{"formula": "Si9Ge3N16", "sg": "P1, No. 1", "xc": "LDA", "mixing enthalpy with respect to P31c Ge3N4 and P31c Si3N4 [meV per atom]": 2.980}
{"formula": "MgZnGe2O6", "sg": "Cm, No. 8", "xc": "GGA-PBE", "remark": "doubtful", "hole effective mass (harmonic mean over directions) [m_0]": 1.975}